Calculated properties

According to r2SCAN with a full core hole, an O atom (of a hydroxyl; neighbours Ga at 1.91 Å (which has 4 O), Zn at 2.01 Å (4 O), In at 2.41 Å (6 O); H at 0.996 Å; 1.0 Å from the defect) at interstitial H (charge +1; as a hydroxyl; nearest metals Zn at 2.4 Å, Ga at 2.5 Å, Ga at 2.5 Å, In at 2.6 Å and In at 3.0 Å) in InGaZnO4 in a low-density amorphous state at 5.53 g/cm³ (remark: such values missed their lab check; a learned potential made the glass) has an E_onset(with defect) − E_onset(without defect) for the same atom's O K-edge absorption of 1.90 eV and an O K-edge XAS centroid shift vs. the same atom in the defect-free structure of 1.14 eV.